BiNi2ScO6 (space group No. 26); r²SCAN+DMFT at 600 K; DMFT magnetic-ion character of the band-edge states (lesser of the two edge values, 0 if there is no gap or a broad band defines it): 0.00 %
Fe6SnSb (space group No. 187), double counting: fixed, bands: r2scan, kelvin: 300; r²SCAN+DMFT at 300 K with a fixed double counting; DMFT magnetic-ion character of the band-edge states (lesser of the two edge values, 0 if there is no gap or a broad band defines it): 0.00 %
hexagonal Mn3Ga; PBEsol+DMFT at 600 K with a fixed double counting; DMFT magnetic-ion character of the band-edge states (lesser of the two edge values, 0 if there is no gap or a broad band defines it): 0.00 %; mean long-time local moment on manganese in dynamical mean-field theory: 3.30 μ_B
Co6Pd2C (space group No. 123), double counting: fixed, bands: r2scan, kelvin: 600; r²SCAN+DMFT at 600 K with a fixed double counting; DMFT magnetic-ion character of the band-edge states (lesser of the two edge values, 0 if there is no gap or a broad band defines it): 0.00 %; mean long-time local moment on cobalt in dynamical mean-field theory: 0.99 μ_B
CoPd4B (space group No. 12), double counting: fixed, bands: pbesol, kelvin: 600; PBEsol+DMFT at 600 K with a fixed double counting; DMFT magnetic-ion character of the band-edge states (lesser of the two edge values, 0 if there is no gap or a broad band defines it): 0.00 %
SrMg2Fe2Cu2P4 (space group No. 107), double counting: fixed, bands: pbesol, kelvin: 600; PBEsol+DMFT at 600 K with a fixed double counting; DMFT magnetic-ion character of the band-edge states (lesser of the two edge values, 0 if there is no gap or a broad band defines it): 0.00 %
Cr6PdGa4 (space group P4/mmm), double counting: fixed, bands: pbesol, kelvin: 600; PBEsol+DMFT at 600 K with a fixed double counting; DMFT magnetic-ion character of the band-edge states (lesser of the two edge values, 0 if there is no gap or a broad band defines it): 0.00 %
Mn2AlC (space group R-3m), double counting: fixed, bands: r2scan, kelvin: 300; r²SCAN+DMFT at 300 K with a fixed double counting; DMFT magnetic-ion character of the band-edge states (lesser of the two edge values, 0 if there is no gap or a broad band defines it): 0.00 %
NaRu2O4 (space group No. 62), double counting: following, bands: pbesol, kelvin: 600; PBEsol+DMFT at 600 K; DMFT magnetic-ion character of the band-edge states (lesser of the two edge values, 0 if there is no gap or a broad band defines it): 0.00 %
Li4Fe4CoAs5 (space group No. 85), double counting: fixed, kelvin: 600; PBEsol+DMFT at 600 K with a fixed double counting; DMFT magnetic-ion character of the band-edge states (lesser of the two edge values, 0 if there is no gap or a broad band defines it): 0.00 %
ScZrMn3Co (space group No. 8), double counting: fixed, bands: pbesol, kelvin: 600; PBEsol+DMFT at 600 K with a fixed double counting; DMFT magnetic-ion character of the band-edge states (lesser of the two edge values, 0 if there is no gap or a broad band defines it): 0.00 %
CoNi8 (space group Cmcm), double counting: fixed, bands: r2scan, kelvin: 600; r²SCAN+DMFT at 600 K with a fixed double counting; DMFT magnetic-ion character of the band-edge states (lesser of the two edge values, 0 if there is no gap or a broad band defines it): 0.00 %; mean long-time local moment on cobalt in dynamical mean-field theory: 1.03 μ_B
Mn2VSi (space group No. 225), double counting: fixed, bands: pbesol, kelvin: 600; PBEsol+DMFT at 600 K with a fixed double counting; DMFT magnetic-ion character of the band-edge states (lesser of the two edge values, 0 if there is no gap or a broad band defines it): 0.00 %; mean long-time local moment on manganese in dynamical mean-field theory: 0.34 μ_B
Rh3V2O10 (space group No. 136), double counting: following, bands: pbesol, kelvin: 600; PBEsol+DMFT at 600 K; DMFT magnetic-ion character of the band-edge states (lesser of the two edge values, 0 if there is no gap or a broad band defines it): 0.00 %
Z phase (CrTaN); PBEsol+DMFT at 600 K; DMFT magnetic-ion character of the band-edge states (lesser of the two edge values, 0 if there is no gap or a broad band defines it): 0.00 %
Ru3O8 (space group No. 65); PBEsol+DMFT at 600 K; DMFT magnetic-ion character of the band-edge states (lesser of the two edge values, 0 if there is no gap or a broad band defines it): 0.00 %
La6FeRu (space group P21/m), double counting: fixed, bands: r2scan, kelvin: 600; r²SCAN+DMFT at 600 K with a fixed double counting; DMFT magnetic-ion character of the band-edge states (lesser of the two edge values, 0 if there is no gap or a broad band defines it): 0.00 %
Hf2Zr2Mn6InGa (space group P-3m1); r²SCAN+DMFT at 600 K with a fixed double counting; DMFT magnetic-ion character of the band-edge states (lesser of the two edge values, 0 if there is no gap or a broad band defines it): 0.00 %
TiV4W3 (space group P-4m2), double counting: fixed, bands: r2scan, kelvin: 600; r²SCAN+DMFT at 600 K with a fixed double counting; DMFT magnetic-ion character of the band-edge states (lesser of the two edge values, 0 if there is no gap or a broad band defines it): 0.00 %
Cr2NiIr3 (space group No. 189), double counting: fixed, bands: pbesol, kelvin: 600; PBEsol+DMFT at 600 K with a fixed double counting; DMFT magnetic-ion character of the band-edge states (lesser of the two edge values, 0 if there is no gap or a broad band defines it): 0.00 %
B2 FeRh, double counting: fixed, bands: pbesol, kelvin: 600; PBEsol+DMFT at 600 K with a fixed double counting; DMFT magnetic-ion character of the band-edge states (lesser of the two edge values, 0 if there is no gap or a broad band defines it): 0.00 %; mean long-time local moment on iron in dynamical mean-field theory: 2.81 μ_B
InTi2Se4 (space group Fd-3m), double counting: fixed, bands: pbesol, kelvin: 600; PBEsol+DMFT at 600 K with a fixed double counting; DMFT magnetic-ion character of the band-edge states (lesser of the two edge values, 0 if there is no gap or a broad band defines it): 0.00 %
CaNiPd6 (space group No. 225), double counting: fixed, bands: r2scan, kelvin: 600; r²SCAN+DMFT at 600 K with a fixed double counting; DMFT magnetic-ion character of the band-edge states (lesser of the two edge values, 0 if there is no gap or a broad band defines it): 0.00 %
MnAlB3O7 (space group Cmme), double counting: following, bands: pbesol, kelvin: 600; PBEsol+DMFT at 600 K; DMFT magnetic-ion character of the band-edge states (lesser of the two edge values, 0 if there is no gap or a broad band defines it): 29 %